crystal; theory; remark; result
P-6m2 WN(10-10) on I4/mmm SnF4(001); r²SCAN+rVV10; this method failed a lab check: work of separation; ideal work of separation 0.39 J/m²
MgH2(100)/GdGaO3(100); r²SCAN+rVV10; -; "ideal work of separation 1.91 J/m²; shortest nearest-neighbor distance across the interface 1.75 Å; interface dipole 0.17 eV"
CuAl2(110)/AuSn(10-11); r²SCAN+rVV10; -; "ideal work of separation 1.92 J/m²; shortest nearest-neighbor distance across the interface 2.48 Å; work function difference (CuAl2 minus AuSn) -0.21 eV"
ErAs(100)/AlTaO4(010); r²SCAN+rVV10; this method failed a lab check: work of separation; ideal work of separation 0.87 J/m²